According to r²SCAN, Pd7P2Te [I4/mmm] has a calculated band gap of 0.00 eV.
At the r²SCAN level, SrYCu2O5 [P4/mmm] shows a volume of 11.9 Å³/atom.
At the r²SCAN level, rock-salt MgSe [Fm-3m] shows a mean Bader basin volume (Mg) of 6.1 Å³ and a mean Bader basin volume (Se) of 34.9 Å³.
According to r²SCAN, BaSr2Au2 [P4/mbm] has a calculated band gap of 0.00 eV.